First-principles data

| Compound | Space group | System | Functional | Remark | Result |
|---|---|---|---|---|---|
| Ga4NAs2Sb | R3m, no. 160 | at the lattice parameters of In4NAs2Sb | DFT-PBEsol | - | DOS near E_F (about ±0.2 eV) 0.158 states/eV per atom |
| NiAu8 | I4/mmm | - | PET-OMat-S (machine-learned potential) | - | formation energy 0.02 eV atom⁻¹ |
| AuInS2 | P4_2/m, no. 84 | - | DFT (LDA) | doubtful: it relaxed to a cell whose proportions differ from the given one's by over 8% | calculated bandgap 2.45 eV |
| CoPd3 | Pmmn, no. 59 | - | SevenNet-l3i5 (machine-learned potential) | - | cell volume per atom 14.6 Å3/atom |
| NbCo3Si2 | P4/mmm, no. 123 | - | DFT-r2SCAN | doubtful | 589 nm reflectivity 47.30 %; index of refraction at 589 nm 3.460; extinction coefficient at 589 nm 2.524; index of refraction at 193 nm 2.253; extinction coefficient at 193 nm 2.243 |
| CaPO3 | R-3, no. 148 | - | DFT-r2SCAN | - | cell volume per atom 10.3 Å3/atom |
| BeMg3S2Se2 | R3m, no. 160 | ε_biax = -2.25% in the (10-10) plane | DFT-PBEsol | - | hole eff. mass (directional harmonic avg.) 0.577 m₀; E_strain 5.910 meV per atom; average in-plane stress (σ_xx + σ_yy)/2 (tensile > 0) -1.783 GPa |
| Mn2RuGa3 | P4/mmm, no. 123 | - | PBEsol+DMFT | - | largest persistent d-electron local moment in the paramagnet 3.038 Bohr magnetons; largest instantaneous d-shell moment m_inst 3.305 Bohr magnetons |
| Ti2Ge | I4/mcm, no. 140 | - | DFT-r2SCAN | - | formation energy -0.62 eV atom⁻¹ |
| NaAlS2 | R-3m, no. 166 | - | DFT-PBEsol | without LO-TO splitting | ω_max(Γ) 437 1/cm |
| Ba2CdBi2 | Cmc2_1, no. 36 | - | DFT-r2SCAN | - | cell volume per atom 40.3 Å3/atom |
| Ru2Cu4Al5In3 | C2, no. 5 | - | PET-OMat-S (machine-learned potential) | without LO-TO splitting | ω_max(Γ) 382 1/cm |
| FeCuGa2 | P4/mmm, no. 123 | uniaxially strained by -2.4% along [001] | DFT-PBEsol | - | mean transverse strain ε_trans 1.013 % |
| PbF4 | I-43m, no. 217 | at p = 2 GPa | M11 | - | calculated min. direct gap 6.590 eV |
| KSeO4 | P-1, no. 2 | - | DFT-PBEsol | - | G_H 8.66 GPa; Hill-averaged Young's modulus 22.15 GPa; Poisson's ratio (Hill) 0.279; polycrystalline longitudinal sound velocity 3.132 km/s; aggregate shear-wave velocity V_S 1.735 km/s |
| Ag8Li | P-3m1, no. 164 | - | DFT-PBEsol | - | cell volume per atom 16.5 Å3/atom |